Calculated properties

Compound & Space group & Functional & Remark & Formation energy [eV per atom] \\
\hline
tetragonal MnCa2SeO6 & I4/m & HSE06 & not the ground state & -1.83 \\
tetragonal CaLiBN2 & I-4m2 & LDA & - & -1.14 \\
tetragonal SnAlNaTe4 & I-4 & r2SCAN & - & -0.55 \\
tetragonal As3O4I & P4/mmm & LDA & - & -1.05 \\